[DFT-r2SCAN] ordered Al0.5Ga0.5 (Amm2): lattice constant a = 8.934 Å, lattice constant b = 2.746 Å, lattice constant c = 8.590 Å
[DFT-r2SCAN] PdRh2 (P-3m1): lattice constant a = 2.713 Å, lattice constant c = 6.638 Å
[r2SCAN+D3(BJ)] NbS5Se3W3 (P3m1): lattice constant a = 3.253 Å, lattice constant c = 25.16 Å
[DFT-r2SCAN] Ba2O6SeSr (Fm-3m): lattice constant a = 8.378 Å
[DFT-r2SCAN] C7Nb2Ta3V2 (R3m): lattice constant a = 3.115 Å, lattice constant c = 52.81 Å
[DFT-r2SCAN] CdZn3Se4 (R3m): lattice constant a = 4.078 Å, lattice constant c = 40.32 Å
[DFT-r2SCAN] CdPbSn2Te4 (P-1), Sb-for-Sn substitution (Sb_Sn), substitution level 1/8 (remark: doubtful: the cells may differ in a second way, such as a distortion that only some of them made, so their differences needn't come from the stated change): lattice constant a = 4.475 Å, lattice constant b = 7.834 Å, lattice constant c = 7.853 Å, mean distance from the doped site to its 6 nearest neighbours = 3.167 Å, change in volume per atom = 1.443 %
[DFT-r2SCAN] Cu2Ge4VZr (P4mm), In-for-Ge substitution (In_Ge) (next to 4 Cu and 4 V), substitution level 1/16: lattice constant a = 3.713 Å, lattice constant c = 8.947 Å, mean distance from the doped site to its 8 nearest neighbours = 2.702 Å, change in volume per atom = 1.379 %
[DFT-r2SCAN] ordered Ta0.5Nb0.5C (R3m), S-for-C substitution (S_C) (site 5 of 8), 12.5% S substitution: lattice constant a = 3.175 Å, lattice constant c = 64.86 Å, mean distance from the doped site to its 6 nearest neighbours = 2.655 Å, change in volume per atom = 5.502 %
[DFT-r2SCAN] VRu3Si2 (P4/mmm): lattice constant a = 2.920 Å, lattice constant c = 8.947 Å
[DFT-PBEsol] Co4PtNi15 (P4/mmm), Ga substituting for Co (site 1 of 2), 25% Ga: lattice constant a = 3.509 Å, lattice constant c = 17.50 Å, mean distance from the doped site to its 12 nearest neighbours = 2.494 Å, change in volume per atom = 1.026 %
[DFT-r2SCAN] palmierite-type Ba3Nb2O8, Ge-for-Nb substitution (Ge_Nb), substitution level 1/4: lattice constant a = 6.022 Å, lattice constant c = 21.30 Å, mean distance from the doped site to its 4 nearest neighbours = 1.760 Å, change in volume per atom = -1.587 %
[DFT-r2SCAN] Al3Zn2 (P-3m1): lattice constant a = 2.793 Å, lattice constant c = 11.44 Å, density = 4.550 g/cm³, mean distance to the nearest neighbour = 2.784 Å, shortest distance between two atoms = 2.778 Å
[DFT-r2SCAN] CoHfSi (Pnma), Nb-for-Hf substitution (Nb_Hf), substitution level 1/8: lattice constant a = 6.335 Å, lattice constant b = 3.786 Å, lattice constant c = 7.042 Å, mean distance from the doped site to its 16 nearest neighbours = 2.936 Å, change in volume per atom = -0.982 %
[DFT-r2SCAN] AlFeMnTi (F-43m), Sn-for-Al substitution (Sn_Al), substitution level 1/8 (remark: doubtful): lattice constant a = 6.074 Å, mean distance from the doped site to its 8 nearest neighbours = 2.698 Å, change in volume per atom = 1.873 %
[DFT-r2SCAN] AlCoMn2 (F-43m), Sb-for-Al substitution (Sb_Al), substitution level 1/8: lattice constant a = 5.954 Å, mean distance from the doped site to its 8 nearest neighbours = 2.636 Å, change in volume per atom = 2.319 %
[DFT-r2SCAN] AsBr6Fr2Na (Fm-3m): lattice constant a = 11.18 Å
[r2SCAN+D3(BJ)] As2Bi4Se3 (P-3m1), Ge-for-As substitution (Ge_As), substitution level 1/8: lattice constant a = 4.153 Å, lattice constant c = 16.61 Å, mean distance from the doped site to its 6 nearest neighbours = 2.940 Å, change in volume per atom = -1.136 %
[r2SCAN+rVV10] S3Ti (P21/m), Cr-for-S substitution (Cr_S) (site 3 of 3), substitution level 1/24: lattice constant a = 5.131 Å, lattice constant b = 3.376 Å, lattice constant c = 8.702 Å, mean distance from the doped site to its 4 nearest neighbours = 2.267 Å, change in volume per atom = 0.345 %
[DFT-r2SCAN] ordered PbSe0.8Te0.2 (I4/mmm): lattice constant a = 4.428 Å, lattice constant c = 31.23 Å
[DFT-r2SCAN] Ca3Cu4Ga4 (I-43m), Zn-for-Cu substitution (Zn_Cu), substitution level 1/16: lattice constant a = 7.484 Å, mean distance from the doped site to its 7 nearest neighbours = 2.568 Å, change in volume per atom = 0.488 %
[DFT-r2SCAN] AuCuSn2 (P-1), Pt substituting for Au (site 1 of 2), 1 in 6: lattice constant a = 4.245 Å, lattice constant b = 5.267 Å, lattice constant c = 11.21 Å, mean distance from the doped site to its 8 nearest neighbours = 2.717 Å, change in volume per atom = -1.152 %
[DFT-r2SCAN] In6NPSb4 (Pmm2), Ge substituting for Sb (site 1 of 2), 1 in 8: lattice constant a = 4.255 Å, lattice constant b = 13.17 Å, lattice constant c = 6.181 Å, mean distance from the doped site to its 4 nearest neighbours = 2.633 Å, change in volume per atom = -2.048 %
[DFT-r2SCAN] Ge3HfLa2Rh4 (P-4m2): lattice constant a = 4.208 Å, lattice constant c = 10.85 Å
[DFT-HSE06] MgO3V (Cmcm), S-for-O substitution (S_O) (2-fold site), substitution level 1/24: lattice constant a = 5.255 Å, lattice constant b = 10.29 Å, lattice constant c = 5.216 Å, mean distance from the doped site to its nearest neighbour = 2.039 Å, change in volume per atom = 2.045 %
[DFT-r2SCAN] C3Nb3Zr (R3m), Hf-for-Zr substitution (Hf_Zr), substitution level 1/4: lattice constant a = 3.179 Å, lattice constant c = 31.15 Å, mean distance from the doped site to its 3 nearest neighbours = 2.242 Å, change in volume per atom = -0.232 %
[DFT-HSE06] ordered Si0.5Sn0.5 (Pnnm): lattice constant a = 6.006 Å, lattice constant b = 8.450 Å, lattice constant c = 4.250 Å, density = 4.521 g/cm³, mean distance to the nearest neighbour = 2.474 Å, shortest distance between two atoms other than H = 2.345 Å
[DFT-r2SCAN] As5Ca8S (I-4): lattice constant a = 8.851 Å, lattice constant c = 8.912 Å
[DFT-PBEsol] Mg2LaPd2 (I4/mmm), Gd substituting for La, 1 in 5: lattice constant a = 4.095 Å, lattice constant c = 12.38 Å, mean distance from the doped site to its 8 nearest neighbours = 3.162 Å, change in volume per atom = -0.939 %
[DFT-r2SCAN] Pd3Te4 (I41/amd): lattice constant a = 7.946 Å, lattice constant c = 11.27 Å
[DFT-r2SCAN] AgF6Pd (P-1), Cl-for-F substitution (Cl_F) (site 1 of 6), substitution level 1/36: lattice constant a = 5.063 Å, lattice constant b = 5.119 Å, lattice constant c = 10.25 Å, mean distance from the doped site to its nearest neighbour = 2.255 Å, change in volume per atom = 1.982 %
[DFT-r2SCAN] SeZn (Cmc21): lattice constant a = 4.001 Å, lattice constant b = 6.926 Å, lattice constant c = 6.571 Å, density = 5.266 g/cm³, mean distance to the nearest neighbour = 2.453 Å, mean distance from Zn to its 4 nearest neighbours = 2.454 Å [observed: SeZn (F-43m): density 5.27 g/cm³ (300 K)]